Simulation summary

HSE06+D3(BJ)//r2SCAN+rVV10 gives an adsorbed aluminum cluster of 4 atoms on single-layer MoSe2 (unreacted on the surface) (remark: the same calculation in r2SCAN+rVV10 missed its lab check) a relative energy of the upright or heaped isomer with respect to the flat-lying isomer of 0.74 eV.
r2SCAN+rVV10 gives a 2-atom Fe cluster on TiN(111), with a full layer of NH in the places of the next N (unreacted with the surface) (remark: this method missed its lab check; rests on an intact structure that is metastable against reacting with the surface; its magnetic state differs between methods; an idealized termination) a relative energy of the upright or heaped isomer with respect to the flat-lying isomer of 0.95 eV.
rev-vdW-DF2 predicts that Zn_5 cluster on β-Si3N4(10-10) with 4.5 NH2 and 4.5 NH groups per nm² (unreacted on the surface) (remark: the same calculation in r2SCAN+rVV10 missed its lab check; the flat form isn't level) has a relative energy of the upright or heaped isomer with respect to the flat-lying isomer of -0.65 eV.
r2SCAN+rVV10 gives a cluster of 5 indium atoms on the otherwise adsorbate-free (110) face of rutile TiO2 (unreacted on the surface) (remark: this method missed its lab check; a larger cell may hold a lower, longer shape; depends on the slab's thickness) a relative energy of the upright or heaped isomer with respect to the flat-lying isomer of 0.57 eV.
RPBE gives Ni4 cluster adsorbed on clean TiC(100) (unreacted on the surface) (remark: the same calculation in r2SCAN+rVV10 missed its lab check) a relative energy of the upright or heaped isomer with respect to the flat-lying isomer of 0.88 eV.
r2SCAN+rVV10 predicts that a cluster of 5 Mo atoms on the bare monoclinic ZrO2(-111) surface (unreacted on the surface) (remark: this method missed its lab check) has a relative energy of the upright or heaped isomer with respect to the flat-lying isomer of -0.86 eV.
rev-vdW-DF2 gives an adsorbed gold cluster of 5 atoms on single-layer MoTe2 (unreacted on the surface) (remark: the same calculation in r2SCAN+rVV10 missed its lab check; the program warned about an electronic state; the flat form isn't level) a relative energy of the upright or heaped isomer with respect to the flat-lying isomer of 0.05 eV.
GGA-PBEsol gives a 4-atom Au cluster on the hydroxylated m-HfO2 (-111) surface, with terminal and bridging OH coverages of 2.3 and 2.3 nm⁻² (unreacted on the surface) (remark: the same calculation in r2SCAN+rVV10 missed its lab check) a relative energy of the upright or heaped isomer with respect to the flat-lying isomer of 0.48 eV.
r2SCAN+rVV10 gives a 5-atom Mg cluster on bare Si(100), with buckled dimers (p(2×2)) (unreacted with the surface) (remark: this method missed its lab check; an atom lies within the surface) a relative energy of the upright or heaped isomer with respect to the flat-lying isomer of 0.98 eV.
r2SCAN+rVV10 gives In4 cluster adsorbed on clean TaC(100) (unreacted on the surface) (remark: this method missed its lab check) a relative energy of the upright or heaped isomer with respect to the flat-lying isomer of 1.23 eV.
rev-vdW-DF2 gives a 4-atom Ru cluster on fluorinated α-Al2O3(0001), with 15.3 bridging F per nm² (unreacted with the surface) (remark: the same calculation in r2SCAN+rVV10 missed its lab check; its magnetic state differs between methods) a relative energy of the upright or heaped isomer with respect to the flat-lying isomer of -0.05 eV.
rev-vdW-DF2 gives the Rh_5 cluster on α-cristobalite SiO2(101) (2.4 OSiMe3/nm², 2.4 OH/nm²) (unreacted on the surface) (remark: the same calculation in r2SCAN+rVV10 missed its lab check; may include a change of the surface itself; an atom lies within the surface; rests on an intact structure that is metastable against reacting with the surface; the flat form isn't level) a relative energy of the upright or heaped isomer with respect to the flat-lying isomer of -1.32 eV.